Within DFT-r2SCAN, Co1 Cr2 Sc1 (P4mm, No. 99) is found to have an enthalpy of formation of -0.1 eV atom⁻¹.